First-principles data

## WMoRuRh (Pmmm)
DFT (r2SCAN) results
bulk modulus: 307 GPa

## ScFePd6 (Fm-3m)
DFT (r2SCAN) results
mean Bader basin volume (Sc): 9.6 Å³
mean Bader basin volume (Fe): 11.3 Å³
mean Bader basin volume (Pd): 16.6 Å³

## YHfNi2As2 (P6_3/mmc)
DFT (r2SCAN) results
permittivity at 633 nm (ε1): 9.9
permittivity at 633 nm (ε2): 13

## C20H14Co (P-1)
r²SCAN+rVV10 results
electrons per atom (filled shells, Co 3d): 7.6
band centre from the valence band top (filled shells, Co 3d): -2.59 eV
electrons per atom (filled shells, C 2p): 3.0
band centre from the valence band top (filled shells, C 2p): -7.26 eV
electrons per atom (filled shells, H 1s): 0.6
band centre from the valence band top (filled shells, H 1s): -8.14 eV

## C16H20CuN4O6 (P-1)
r²SCAN+rVV10 results
elastic constant (C11): 21.5 GPa
elastic constant (C12): 13.4 GPa
elastic constant (C13): 34.2 GPa
elastic constant (C22): 38.3 GPa
elastic constant (C23): 18.3 GPa
elastic constant (C33): 68.5 GPa

## NbWMo2 (P4/mmm)
DFT (r2SCAN) results
states at the Fermi level per eV per atom of its element (Nb 4d): 0.25
states at the Fermi level per eV per atom of its element (W 5d): 0.26
states at the Fermi level per eV per atom of its element (Mo 4d): 0.43

## CaCuTi(PO4)3 (R3c)
r²SCAN shifted to the HSE06 gap results
calculated onset above band gap: 0.15 eV
onset of direct absorption at 10 per μm: 2.46 eV
direct absorption at 589 nm: 0.00 per μm
efficiency of an ideal solar cell 0.5 μm thick by direct absorption: 14.3 %

## Pr3Sn5 (Cmcm)
DFT (r2SCAN) results
remark: 4f levels left out
calculated band gap with spin-orbit coupling: 0.00 eV

## Pd4AuAs (C2/m)
DFT (r2SCAN) results
reflectance (450 nm): 53 %
reflectance (550 nm): 58 %
reflectance (633 nm): 60 %
reflectance (650 nm): 60 %

## Pb2HgO2(SO4) (C2)
DFT (r2SCAN) results
formation energy: -1.28 eV/atom

## MgRhZn4 (F-43m)
DFT (r2SCAN) results
permittivity at 633 nm (ε1): 11
permittivity at 633 nm (ε2): 13

## YIrGe (P4/nmm)
DFT (r2SCAN) results
unscreened plasma energy of free electrons: 2.54 eV
least unscreened plasma energy over polarisations: 2.45 eV
lowest plasmon: 15.41 eV
sunlight absorbed by an opaque piece: 50 %
daylight through a 10 nm film: 22 %
width of hyperbolic range: 0.00 eV

## Sc2TiIn3 (Cmmm)
DFT (r2SCAN) results
shear modulus: 50.9 GPa
Young's modulus: 125 GPa
Poisson ratio: 0.23
density: 6.28 g/cm³
hydrostatic bulk modulus: 78.1 GPa
universal anisotropy index: 0.27

## Ba3ZnRu2O9 (P-3m1)
DFT (r2SCAN) results
bulk modulus: 150 GPa

## Tl2SnO3 (Pnma)
r²SCAN shifted to the HSE06 gap results
calculated onset above band gap: 0.40 eV
onset of direct absorption at 10 per μm: 2.35 eV
direct absorption at 589 nm: 0.11 per μm
efficiency of an ideal solar cell 0.5 μm thick by direct absorption: 15.6 %

## CuRhTeO6 (C2/c)
r²SCAN+U results
electrons per atom (filled shells, Cu 3d): 9.2
band centre from the Fermi level (filled shells, Cu 3d): -3.97 eV
electrons per atom (filled shells, Rh 4d): 7.0
band centre from the Fermi level (filled shells, Rh 4d): -3.15 eV
electrons per atom (filled shells, Te 5s): 0.8
band centre from the Fermi level (filled shells, Te 5s): -10.22 eV

## CeYS2F2 (P4mm)
DFT (r2SCAN) results
mean Bader basin volume (Ce): 17.5 Å³
mean Bader basin volume (Y): 13.4 Å³
mean Bader basin volume (S): 24.9 Å³
mean Bader basin volume (F): 11.8 Å³

## HfSiAs (P4/nmm)
DFT (r2SCAN) results
wavelength (dip in reflectance): 600 nm
reflectance (dip in reflectance): 40 %

## La8Ir3PtTe4 (R-3m)
r²SCAN+rVV10 results
electrons per atom (filled shells, La 5d): 2.0
band centre from the Fermi level (filled shells, La 5d): -2.75 eV
electrons per atom (filled shells, La 4f): 0.2
band centre from the Fermi level (filled shells, La 4f): -2.25 eV
electrons per atom (filled shells, Ir 5d): 8.1
band centre from the Fermi level (filled shells, Ir 5d): -2.47 eV

## Zr3SnN2 (P6_3/mmc)
DFT (r2SCAN) results
bulk modulus: 178 GPa

## Sr2ZnNpS5 (Cmc2_1)
DFT (r2SCAN) results
distance to the next valence band of its spin: 0.00 eV

## La2Au4Ga3Sn (P-4m2)
DFT (r2SCAN) results
electrons per atom (filled shells, La 5d): 2.1
band centre from the Fermi level (filled shells, La 5d): -2.43 eV
electrons per atom (filled shells, La 4f): 0.2
band centre from the Fermi level (filled shells, La 4f): -1.89 eV
electrons per atom (filled shells, Au 5d): 9.5
band centre from the Fermi level (filled shells, Au 5d): -5.13 eV

## Ca3Mg4Ga4 (Immm)
DFT (r2SCAN) results
resistivity times mean free path along worst axis: 21.6 ×10⁻¹⁶ Ω m²

## BiMnBr5 (C2/c)
r²SCAN+U+rVV10 results
distance to the next valence band of its spin: 0.17 eV